Computed values

1. Ta8WMo2 intermetallic (C2/m): r2SCAN meta-GGA ⟨q_Bader⟩(Ta) 0.28 e, ⟨q_Bader⟩(W) -0.98 e, ⟨q_Bader⟩(Mo) -0.62 e
2. copper titanium oxide Cu3TiO4 (P21/c): r²SCAN+U energy above the convex hull 65 meV/atom, crystal density 5.51 g/cm³
3. TaMo2 intermetallic (P4/mmm): r2SCAN meta-GGA Mo–Mo nearest-neighbor distance 2.74 angstrom, Ta–Mo nearest-neighbor distance 2.77 angstrom
4. Zr2MnZn6 intermetallic (P-3m1): r2SCAN meta-GGA formation energy -0.24 eV/atom